First-principles data

## α-cristobalite SiO2(101) with a single-silanol density of 4.9 nm⁻², reaction O-W(NtBu)2(NMe2)* + NH2 → O-W(NtBu)2(NMeCH2)* + NH3 (hydrogen abstraction by a radical; following O-H* + W(NtBu)2(NMe2)2 → O-W(NtBu)2(NMe2)* + HNMe2; the grafted W is bonded to one O of the surface), calculated in a cell of 1.63 square nanometers
transition-state theory on r2SCAN+rVV10 results
remark: not checked against measurements; depends by tenths of an eV on whether the radical is hydrogen-bonded; depends on whether the radical takes a hydrogen bond
log10 of the rate constant of crossing the barrier in s⁻¹ (from the adsorbed state, 300 °C): 11.2